With r2SCAN on HSE06 geometries, we obtain for P on C's site next to a vacancy of C in 4H-SiC (P63mc) (4H polytype, charge +2, spin 1/2, on the quasi-cubic site of C and the quasi-cubic site of C, about C1 symmetry, nucleus: Si with 3 C at 1.84 to 1.88 Å, 3.23 Å from the atom with the most spin) (remark: the isotropic part lacks core polarization) a Fermi-contact hyperfine coupling a for silicon-29 of -111 MHz and a ²⁹Si anisotropic HFCC A_aniso (A∥ = A_iso + 2A_aniso) of -19.9 MHz.
Calculations on the aqueous oxidation of the Si-Si bond of Si(OSiH3)(SiH3)(OH)-SiH3 (a cluster model of silicon with oxygen) by peracetic acid (3 further explicit waters, etchant at 1 mol/L, multistep oxidation) with ωB97M-V/C-PCM//B3LYP-D4 (remark: this method missed its lab check) yield a ΔG of the reactant complex vs. separated reactants (25 °C) of 25.7 kJ/mol, a ΔG_TS1 vs. isolated reactants (Si–O bond making plus 3 H transfers, T = 25 °C) of 82.3 kJ/mol, a relative Gibbs energy of the intermediate adduct (25 °C, separated reactants taken as zero) of 54.7 kJ/mol, a Gibbs free energy of TS2 (Si–O bond formation, Si–Si and O–O bond cleavage, 2 H transfers) relative to the separated reactants at 25 °C of 89.8 kJ/mol and a Gibbs free energy of the product complex relative to the separated reactants at 25 °C of -529.7 kJ/mol.
With DFT (r2SCAN), we obtain for an O vacancy that has trapped two H in amorphous Ga–Zn oxide of composition Ga:Zn = 1:5 (E_F = CBM, chemical-potential references ½O2, ½H2) (remark: a learned potential made the glass; not checked against measurements) a std. dev. of formation energy over sites, q = +2 of 0.33 eV and a std. dev. of formation energy over sites, q = 0 of 0.57 eV.
Calculations on an isolated pair of neutral Zr and Mo atoms (lowest electronic state found, spin-unrestricted) with scalar-relativistic PBE0 (remark: unlike r2SCAN's) yield an excess of α over β electrons at an interatomic distance of 0.4 Å of 2.
Calculations on the reaction InCl3(DME)* + 3 H* (on O) → In vacancy holding 3 H + InCl3(DME)(g) (DME = 1,2-dimethoxyethane) at a top In atom (originally bonded to 5 O) on clean In2O3(111) surface of the bixbyite phase (surface unit cell of 1.78 nm²) with rev-vdW-DF2//r2SCAN+rVV10 (remark: not checked against measurements; a state may be metastable; the last uptake includes an O atom's return to its site) yield an energy change on desorption of the etch product of 2.53 eV.
With PBE0-D3(BJ)//ωB97X-D3(BJ), we obtain for the gas-phase reaction Ru(chd)(CO)2 + SiF(OH)(OSiH3)2 → RuH(OSiF(OSiH3)2)(chd)(CO)2 (second reactant: a molecular model of a silanol beside a fluoride; surface modeled: silica; chd: 1,3-cyclohexadiene) (remark: not checked against measurements; the path may end in a higher isomer of the product) an enthalpy of reaction at 298 K of -29.3 kJ/mol.
With B2GP-PLYP-D3(BJ)//ωB97X-D3(BJ), we obtain for the gas-phase DEA channel Si(OH)3 + e⁻ → Si(OH)2 + OH⁻ (remark: not checked against measurements) a thermodynamic threshold (T = 0 K) of 1.68 eV.
Calculations on a pair of neutral Zr and Sb atoms in vacuum (lowest state found, head-on (180° c.m. scattering), c.m. energies) with scalar-relativistic LDA (remark: not checked against measurements) yield an apsis of the collision at 1 eV of 1.958 Å, an apsis of the collision at 3 eV of 1.894 Å, an apsis of the collision at 10 eV of 1.741 Å, an apsis of the collision at 30 eV of 1.510 Å, an apsis of the collision at 100 eV of 1.217 Å and an apsis of the collision at 300 eV of 0.947 Å.